Calculated properties

Crystal, Symmetry, Functional, Result
YTi₂In₄, No. 139, r2SCAN meta-GGA, mean net atomic charge of Y from Bader analysis 1.55 e; mean net atomic charge of Ti from Bader analysis 0.93 e; mean net atomic charge of In from Bader analysis -0.86 e
RaAgO₂, No. 123, r2SCAN meta-GGA, mean net atomic charge of Ag from Bader analysis 0.78 e; mean net atomic charge of Ra from Bader analysis 1.59 e; mean net atomic charge of O from Bader analysis -1.18 e
Rb₃Ag₂Br₇, No. 139, r2SCAN+rVV10, mean net atomic charge of Rb from Bader analysis 0.87 e; mean net atomic charge of Ag from Bader analysis 0.65 e; mean net atomic charge of Br from Bader analysis -0.56 e
Y₃Ag₃TiS₈, No. 166, r2SCAN meta-GGA, mean net atomic charge of Ag from Bader analysis 0.53 e; mean net atomic charge of Y from Bader analysis 2.02 e; mean net atomic charge of Ti from Bader analysis 1.93 e; mean net atomic charge of S from Bader analysis -1.20 e
Y₆SiTe₅, No. 12, r2SCAN+rVV10, mean net atomic charge of Y from Bader analysis 1.65 e; mean net atomic charge of Si from Bader analysis -2.44 e; mean net atomic charge of Te from Bader analysis -1.50 e
Sc2Ti3Zn2, R3m, r2SCAN meta-GGA, mean net atomic charge of Sc from Bader analysis 1.37 e; mean net atomic charge of Ti from Bader analysis 0.08 e; mean net atomic charge of Zn from Bader analysis -1.50 e
Rb₆HgO₄, No. 186, r2SCAN meta-GGA, mean net atomic charge of Rb from Bader analysis 0.78 e; mean net atomic charge of Hg from Bader analysis 0.65 e; mean net atomic charge of O from Bader analysis -1.34 e
Ba6PtSb2N, P21/c, r2SCAN+rVV10, mean net atomic charge of Ba from Bader analysis 1.21 e; mean net atomic charge of Pt from Bader analysis -1.65 e; mean net atomic charge of Sb from Bader analysis -1.89 e; mean net atomic charge of N from Bader analysis -1.84 e
SrPd3Ag2, P6/mmm, r2SCAN meta-GGA, mean net atomic charge of Sr from Bader analysis 1.46 e; mean net atomic charge of Pd from Bader analysis -0.40 e; mean net atomic charge of Ag from Bader analysis -0.14 e
ZrAg₂Zn₃, No. 123, r2SCAN meta-GGA, mean net atomic charge of Zr from Bader analysis 1.03 e; mean net atomic charge of Ag from Bader analysis -0.32 e; mean net atomic charge of Zn from Bader analysis -0.13 e
C₅H₅N₅, No. 14, r2SCAN+rVV10, mean net atomic charge of C from Bader analysis 0.77 e; mean net atomic charge of H from Bader analysis 0.16 e; mean net atomic charge of N from Bader analysis -0.94 e
La₂MnRh₄As₃, No. 115, r2SCAN meta-GGA, mean net atomic charge of La from Bader analysis 1.57 e; mean net atomic charge of Mn from Bader analysis 0.67 e; mean net atomic charge of Rh from Bader analysis -0.64 e; mean net atomic charge of As from Bader analysis -0.42 e
Rh₂AuGa₂, No. 127, r2SCAN meta-GGA, mean net atomic charge of Rh from Bader analysis -0.49 e; mean net atomic charge of Au from Bader analysis -0.27 e; mean net atomic charge of Ga from Bader analysis 0.62 e
Li₆AuSn, No. 166, r2SCAN meta-GGA, mean net atomic charge of Li from Bader analysis 0.85 e; mean net atomic charge of Au from Bader analysis -2.30 e; mean net atomic charge of Sn from Bader analysis -2.79 e
Pd2P, Pnma, r2SCAN meta-GGA, mean net atomic charge of Pd from Bader analysis 0.02 e; mean net atomic charge of P from Bader analysis -0.04 e
Ba₄Ru₃TaO₁₂, No. 166, r2SCAN meta-GGA, mean net atomic charge of Ba from Bader analysis 1.62 e; mean net atomic charge of Ru from Bader analysis 1.64 e; mean net atomic charge of Ta from Bader analysis 2.94 e; mean net atomic charge of O from Bader analysis -1.20 e